Calculated properties

formula	symmetry	system	functional	remark	result
CH3C(O)CHC(CH)O* → CH3C(O)CHC(C)O* + H* on the Si-terminated CoSi2(111) surface	-	-	harmonic transition-state theory on r2SCAN+rVV10//rev-vdW-DF2	the same calculation in rev-vdW-DF2 missed its lab check on barriers; the surface itself rearranges	log10 of the forward rate constant in s⁻¹ (200 °C) 2.4; log10 of the forward rate constant in s⁻¹ (300 °C) 4.3; log10 of the forward rate constant in s⁻¹ (400 °C) 5.7; log10 of the backward rate constant in s⁻¹ (300 °C, per site at unit coverages) 4.9
Pca2₁ HfO2	-	(011)-oriented film under -1% epitaxial (biaxial) strain, coherent polarization switching through the tetragonal phase	r2SCAN meta-GGA	the same calculation in r2SCAN+rVV10 missed its lab check; real films switch at far lower fields	intrinsic coercive field from the path's steepest slope (forward) 21.2 MV/cm; intrinsic coercive field from the path's steepest slope (backward) 21.5 MV/cm
one excess Na atom in organosilicate low-k dielectric (SiCOH) with 1/4 of bridges as CH2	-	defect charge 0, ensemble average over cells	r2SCAN meta-GGA	the glass is a bond-switching model; charge or spin leaves the guest in some cells	Bader charge of Na (at the start of migration) 0.60 e; net spin moment (at the start of migration) 1 μB; distance from Na to its nearest atom (at the start of migration) 2.47 Å; strain energy of the glass (at the start of migration) 0.17 eV
an isolated pair of neutral Ti and As atoms	-	lowest electronic state found, head-on collision, by centre-of-mass energy	scalar-relativistic LDA	not checked against measurements	distance of closest approach (at 1 eV) 1.667 Å; distance of closest approach (at 3 eV) 1.610 Å; distance of closest approach (at 10 eV) 1.471 Å; distance of closest approach (at 30 eV) 1.265 Å; distance of closest approach (at 100 eV) 1.009 Å; distance of closest approach (at 300 eV) 0.767 Å
amorphous WO3 with 4.1 OH per nm² (a model of tungsten's native oxide)	-	reaction O-H* + MoOCl4 → O-MoOCl3* + HCl, 1.46 nm² cell	r2SCAN+rVV10	one patch of a glass that a learned potential made; the saddle may be that of another motion	Bader charge of the reacting H atom at the transition state 0.40 e; Bader charge of the reacting Mo atom at the transition state 2.50 e; Bader charge of the reacting Cl atom at the transition state -0.42 e
reaction AlH(CH3)2(g) + Si2H6(g) → AlH(SiH3)(CH3)(g) + SiH3CH3(g)	-	-	ωB97X-D3(BJ)	-	reaction entropy at 298 K and 1 bar 9.0 J/(mol K); zero-point contribution to the reaction enthalpy 3.2 kJ/mol
In-Zn-O in the amorphous phase (In:Zn at. ratio 1:1)	-	Zn atom (bonded to 4 O; 3.47 Å from the defect) at an O vacancy holding one H (charge +1; as H on metal; the missing O was bonded to 3 In and 1 Zn; nearest metals In at 2.0 Å, In at 2.3 Å, In at 2.5 Å, Zn at 2.6 Å and Zn at 2.6 Å)	r2SCAN meta-GGA	not checked against measurements; a learned potential made the glass; without the cell's charged background, about 0.2 eV higher per unit of positive charge; with the core hole its sign may differ	initial-state Zn 1s binding-energy shift (relative to its element's mean in the defect-free film) 0.28 eV; initial-state Zn 1s binding-energy shift (relative to the same atom without the defect) 0.06 eV
methylated amorphous SiO2 (a model of SiOCH), with 2.8 Si-CH3 and 1.4 OH per nm²	-	reaction FC6H4NH2 → C6H5FN* + H* (by N-H scission, opening one of the surface's Si-O bonds), 1.45 nm² cell	rev-vdW-DF2//r2SCAN+rVV10	not checked against measurements; one patch of a glass that a learned potential made; the slab may have a lower form	reaction energy (from the separated reactants to the adsorbed products) -0.34 eV
3C-SiC	F-43m	Na on C's site, charge +3, Na relaxed off the site, no free-carrier scattering	r2SCAN + T-matrix and Boltzmann transport	this method missed its lab check on dopants that give free carriers; the defect's scattering is probably a little low; rough, as an atom is too loosely held to be harmonic	threshold defect concentration (lowering the lattice thermal conductivity at 300 K by 10%) 9.1e+17 cm⁻³; threshold defect concentration (lowering the lattice thermal conductivity at 300 K by 50%) 2.6e+19 cm⁻³
bare Ru(0001)	-	reaction RuCpEt(CO)2 → C9H9O2Ru* + H* (by C-H scission; RuCpEt(CO)2 = dicarbonyl(cyclopentadienyl)(ethyl)ruthenium) at a full inhibitor layer of (dimethylamino)trimethylsilane (bound by SiMe3(NMe2) → SiC5H14N* + ½ H2; 1.9 per nm²), 1.57 nm² cell	rev-vdW-DF2//r2SCAN+rVV10	not checked against measurements; the inhibitors move aside, over an unknown barrier	reaction energy (from the separated reactants to the adsorbed products) -0.36 eV
step Al(CH3CH(CH2)CH3)F2* → AlF2* + CH3CH(CH2)CH3* on the Al/Co-terminated CoAl(110) surface	-	-	harmonic transition-state theory on r2SCAN+rVV10//rev-vdW-DF2	the same calculation in rev-vdW-DF2 missed its lab check on barriers; an earlier saddle may be higher; no saddle was found on the path; the slab's lower magnetic state isn't used	log10 of the forward rate constant in s⁻¹ (200 °C) 13.0; log10 of the forward rate constant in s⁻¹ (300 °C) 13.1; log10 of the forward rate constant in s⁻¹ (400 °C) 13.1; log10 of the backward rate constant in s⁻¹ (300 °C, per site at unit coverages) 8.8; log10 of the reaction probability per collision from the gas (300 °C) 0.0
zircon-type HfSiO4	-	Si antisite on the Hf site, charge +1, spin 1/2, about C1 symmetry, nucleus: O with 1 Si at 1.63 Å and 2 Hf at 2.13 to 2.23 Å, 2.67 Å from the atom with the most spin	PBEsol on HSE06 geometries	a lower, rearranged state exists	isotropic ¹⁷O hyperfine coupling a -3.52 MHz; axial ¹⁷O hyperfine coupling b (A∥ = a + 2b) -8.61 MHz; quadrupole coupling eQVzz/h of ¹⁷O -2.33 MHz; net spin on the atom (in its Voronoi cell) 0.053 electrons
diamond cubic Si	Fd-3m	substitutional Au paired with the F interstitial, charge +2, Cs but nearly C3v symmetry, local vibrational mode: the only one, mainly a stretch of Si-F	r2SCAN meta-GGA	-	isotope shift of the harmonic wavenumber (³⁰Si in place of ²⁸Si at a Si 1.63 Å from the defect's F) -10.3 cm-1
non-crystalline InGaZnO4 formed by cooling at 270 kelvin per picosecond	-	O atom (bonded to 1 Ga and 2 Zn; 3.28 Å from the defect) at an O vacancy holding one H (charge -1; as H on metal; the missing O was bonded to 1 In and 3 Zn; nearest metals In at 1.6 Å, In at 1.8 Å, Zn at 2.0 Å, Zn at 3.6 Å and In at 3.9 Å)	r2SCAN meta-GGA	not checked against measurements; a learned potential made the glass; metals trap two of the electrons, and in HSE06 such forms are almost never as stable as charge +1; includes a lasting rearrangement of the glass; without the cell's charged background, about 0.2 eV higher per unit of positive charge; with the core hole its sign may differ	initial-state O 1s binding-energy shift (relative to its element's mean in the defect-free film) -0.19 eV; initial-state O 1s binding-energy shift (relative to the same atom without the defect) -0.06 eV
Ta_1 on Cu(111)	-	-	r2SCAN+rVV10	this method missed its lab check on barriers	hopping diffusion barrier in the easiest direction 0.027 eV
monoclinic Ga2O3	-	3-fold O site next to two tetrahedrally coordinated Ga atoms	HSE06 hybrid DFT	-	distance from O to Ga (the 2 nearest Ga) 1.84 Å; stretching force constant between O and Ga (the 2 nearest Ga) 12.7 eV/Å²; distance from O to Ga (the 3rd nearest Ga) 1.94 Å; stretching force constant between O and Ga (the 3rd nearest Ga) 5.4 eV/Å²